First-principles data

Ir(111) surface with a 1/4 ML (2×2) oxygen overlayer in fcc hollow sites, C atom (in CO; bonded to O, and to Ir of the surface) of reacted Cr(CO)6 (split into C4CrO4 (on Ir), CO2 (with O from the slab, with no bond to the surface) and CO (on Ir)), surface concentration Γ = 0.98 nm⁻² by PBEsol ΔSCF on r2SCAN+rVV10 geometries (remark: not checked against measurements; other products may be lower) -> C 1s CLS with the bare substrate's work function added, vs. gaseous Cr(CO)$_{6}$ (C site bonded to O and Cr) -1.68 eV
bare ($\bar{1}$11) surface of monoclinic ZrO$_{2}$, C atom (in C5H7O2; bonded to 3 H and C; one of 2 alike) of reacted acetylacetone (enol) (split into C5H7O2 (on Zr) and H (on O)), surface concentration Γ = 0.75 nm⁻² by HSE06 ΔSCF on r2SCAN+rVV10 geometries (remark: not checked against measurements; other products may be lower) -> core-level C 1s binding-energy shift relative to C bonded to 3 H and C in gaseous Hacac, a mean over 2 such atoms -0.91 eV
clean h-La$_{2}$O$_{3}$(0001) surface, C atom (bonded to 3 H and Si; one of 2 alike) of intact adsorbed SiMe2(NMe2)2, surface concentration Γ = 0.83 nm⁻² by HSE06 ΔSCF on r2SCAN+rVV10 geometries (remark: not checked against measurements; a little less sure, as it converged slowly) -> C 1s XPS chemical shift vs. C bonded to 3 H and one Si in gas-phase BDMADMS -1.40 eV
amorphous Si3N4 with 4.3 NH2 and 4.3 NH per nm², C atom (in a molecule with no bond to the surface; bonded to 3 F and C; one of 2 alike) of intact adsorbed hexafluoroacetylacetone (enol), coverage 0.86 per nm² by PBEsol ΔSCF on r2SCAN+rVV10 geometries (remark: not checked against measurements; one small patch, and a learned potential made the glass; the surface is metastable, as it has a lower form; at best metastable, as a reacted form is lower; less sure, as electrons probably drifted into a level that the hole pulls down) -> C 1s BE shift relative to the free Hhfac molecule (C bonded to 3 F and C), 2-atom average -2.09 eV
pristine (001) facet of C54-type TiSi$_{2}$, C atom (bonded to 3 H and C; 2.7 Å above the adsorbate-free surface's top heavy atom) of intact adsorbed W(NtBu)2(NMe2)2, surface concentration Γ = 0.64 nm⁻² by r2SCAN ΔSCF on r2SCAN+rVV10 geometries (remark: not checked against measurements; the thin slab distorts; the surface is metastable, as it has a lower form; partly dissociated, with a bond stretched by over 18%; a bond of the surface opens) -> core-level C 1s binding-energy shift (relative to C bonded to 3 H and C in gaseous W(NtBu)2(NMe2)2, after adding the adsorbate-free surface's work function) -1.16 eV, initial-state part of the C 1s shift (relative to C bonded to 3 H and C in gaseous W(NtBu)2(NMe2)2, after adding the adsorbate-free surface's work function) 0.98 eV, final-state (screening) part of the C 1s shift (relative to C bonded to 3 H and C in gaseous W(NtBu)2(NMe2)2, after adding the adsorbate-free surface's work function) -2.14 eV
hydroxylated monoclinic HfO2(-111), with 2.3 terminal OH and 2.3 bridging OH per nm², C atom (in C10H14IrO4; bonded to O and 2 C; one of 4 alike) of the adsorbed product of the step O-H* + Ir(acac)3 → O-Ir(acac)2* + Hacac, coverage 0.76 per nm² by HSE06 ΔSCF on r2SCAN+rVV10 geometries (remark: not checked against measurements; the product may have lower forms; less sure, as electrons probably drifted into a level that the hole pulls down) -> core-level C 1s binding-energy shift (relative to C bonded to O and 2 C in gaseous Ir(acac)3) 0.18 eV
bare GaAs(110), C atom (bonded to 3 H and C; one of 2 alike) of intact adsorbed acetylacetone (enol), coverage 0.74 per nm² by PBEsol ΔSCF on r2SCAN+rVV10 geometries (remark: not checked against measurements) -> core-level C 1s binding-energy shift relative to C bonded to 3 H and C in gaseous Hacac, a mean over 2 such atoms -0.69 eV
β-phase Ga$_{2}$O$_{3}$ (010) facet with a hydroxyl layer of 5.8 terminally bound and 5.8 bridge-bonded OH per nm², C atom (in C5H7O2; bonded to H and 2 C) of reacted acetylacetone (enol) (split into C5H7O2 (on Ga) and H (on O)), surface concentration Γ = 0.73 nm⁻² by PBEsol ΔSCF on r2SCAN+rVV10 geometries (remark: not checked against measurements; other products may be lower) -> C 1s XPS chemical shift vs. C bonded to H and 2 C in the free acetylacetone (Hacac) molecule -0.76 eV
α-cristobalite SiO2(101) with 4.9 single silanols per nm², C atom (in C4H10GaO3; bonded to 2 H, O and C) of the adsorbed product of the step O-GaEt2* + O3 → O-GaEt(CH2CH2-OOOH)* (earlier: GaEt3 binds at O-H and loses Et as C2H6), coverage 0.61 per nm² by r2SCAN ΔSCF on r2SCAN+rVV10 geometries (remark: not checked against measurements; the product may have lower forms) -> C 1s binding energy shift relative to C bonded to 3 H and C in gas-phase GaEt3 1.34 eV, initial-state part of the C 1s shift (relative to C bonded to 3 H and C in gaseous GaEt3) 2.15 eV, screening contribution to the C 1s CLS vs. C bonded to 3 H and C in gas-phase triethylgallium -0.81 eV
chlorinated α-Al$_{2}$O$_{3}$(0001) (5.1 terminal Cl/nm², 5.1 bridging OH/nm²), C atom (in C4H13N2Si; bonded to 3 H and N; C-N 1.50 Å; one of 2 alike) of the adsorbed product of the step O-H* + SiH(NMe2)3 → O-SiH(NMe2)2* + HNMe2, surface concentration Γ = 0.73 nm⁻² by r2SCAN ΔSCF on r2SCAN+rVV10 geometries (remark: not checked against measurements; the product may have lower forms) -> ΔE$_{B}$(C 1s) relative to gas-phase 3DMAS (C bound to 3 H and N) 1.38 eV, C 1s BE shift (initial-state only, vs. C bound to 3 H and N in (Me2N)3SiH gas) 2.45 eV, ΔBE_FS(C 1s) vs. C bonded to 3 H and N in gas-phase HSi(NMe2)3 -1.07 eV
hydroxylated (001) surface of anatase TiO$_{2}$ with 4.7 terminal OH groups per nm², C atom (in C4H12N2Ti; bonded to 3 H and N; one of 4 alike) of the adsorbed product of the step O-H* + O-Ti(NMe2)3* → (O)2Ti(NMe2)2* + HNMe2 (earlier: Ti(NMe2)4 binds at O-H and loses NMe2 as HNMe2), surface concentration Γ = 0.78 nm⁻² by HSE06 ΔSCF on r2SCAN+rVV10 geometries (remark: not checked against measurements; the real surface's full reconstruction is left out; the product may have lower forms) -> carbon 1s core-level binding-energy shift relative to C bonded to 3 H and N in gaseous Ti[N(CH3)2]4, mean of 8 atoms of this kind 0.17 eV
bare Si0.5Ge0.5(100), with buckled dimers (p(2×2)), C atom (bonded to H, 2 C and Hf; one of 5 alike) of intact adsorbed HfCp(NMe2)3, coverage 0.82 per nm² by r2SCAN ΔSCF on r2SCAN+rVV10 geometries (remark: not checked against measurements; one random arrangement of the alloy; partly dissociated, with a bond stretched by over 18%; at best metastable, as a reacted form is lower) -> C 1s binding energy shift relative to C bonded to H, 2 C and Hf in gas-phase HfCp(NMe2)3 -0.10 eV, initial-state part of the C 1s shift (relative to C bonded to H, 2 C and Hf in gaseous HfCp(NMe2)3) 1.22 eV, final-state shift ΔE$_{f}$ of the C 1s level relative to C bonded to H, 2 C and Hf in gaseous (C5H5)Hf(NMe2)3 -1.32 eV
nitrided SiO2 on the polar faces of 4H-SiC, C atom (bonded to 3 Si at 1.79 to 1.83 Å; 0.0 Å from the defect's centre; 0.9 Å into the 4H-SiC from the interface at the C face (000-1) of 4H-SiC) at a C dangling bond (backed by three Si) (charge -1; 0.9 Å into the 4H-SiC from the interface at the C face (000-1) of 4H-SiC) in a stack by PBEsol ΔSCF on HSE06 geometries (remark: atoms' shifts narrowly missed their lab check; one small model of the interface) -> C 1s binding energy shift with respect to the average in the interior of defect-free 4H-SiC -1.60 eV, initial-state contribution to the C 1s core-level shift relative to the mean line position inside defect-free 4H-SiC -1.53 eV, core-hole screening component of the carbon 1s XPS shift from the mean peak position inside the 4H-SiC without the defect -0.07 eV
Ru(0001), with a quarter layer of O in hcp hollows (2×2), C atom (in C2H6In; bonded to 3 H and In; one of 2 alike) of the adsorbed product of the step InMe3 → InMe2* + Me*, coverage 0.99 per nm² by RPBE ΔSCF on r2SCAN+rVV10 geometries (remark: not checked against measurements; the product may have lower forms) -> chemical shift ΔE$_{b}$ of the C 1s core level, vacuum-referenced by adding the adsorbate-free surface's work function, relative to C bound to 3 H and In in an isolated In(CH3)3 molecule 0.10 eV
bare Rh(111), C atom (in C2H5N; bonded to 2 H and N, and to Rh of the surface) of the adsorbed product of the step NMe2* → MeN=CH2* + H* (earlier: NMe2 is adsorbed alone), coverage 1.01 per nm² by r2SCAN ΔSCF on r2SCAN+rVV10 geometries (remark: not checked against measurements; the product may have lower forms) -> core-level C 1s binding-energy shift (relative to C bonded to 3 H and N in gaseous HNMe2, after adding the adsorbate-free surface's work function) -2.26 eV, initial-state part of the C 1s shift (relative to C bonded to 3 H and N in gaseous HNMe2, after adding the adsorbate-free surface's work function) 1.56 eV, final-state (screening) part of the C 1s shift (relative to C bonded to 3 H and N in gaseous HNMe2, after adding the adsorbate-free surface's work function) -3.82 eV
TiN(111) slab capped by a complete layer of NH in place of the next N plane, C atom (in C6H18N3Zr; bonded to 3 H and N; one of 6 alike) of the adsorbed product of the step N-H* + Zr(NMe2)4 → N-Zr(NMe2)3* + HNMe2, surface concentration Γ = 1.08 nm⁻² by PBEsol ΔSCF on r2SCAN+rVV10 geometries (remark: not checked against measurements; an idealized termination; the product may have lower forms; the hole is probably overscreened in this small cell) -> core-level C 1s binding-energy shift (relative to C bonded to 3 H and N in gaseous Zr(NMe2)4, a mean over 8 such atoms, after adding the adsorbate-free surface's work function) -2.28 eV